Simulation summary

potassium gold chloride KAuCl2 in I4/mcm | r2SCAN | r2SCAN electronic dielectric constant: 3.32